## F* on hydroxylated m-ZrO2(001) at 7.5 bridging OH per nm², coverage 0.93 per nm²
r2SCAN+rVV10 results
remark: a bond of the surface opens
shortest bond from adsorbate F to surface Zr: 2.16 Å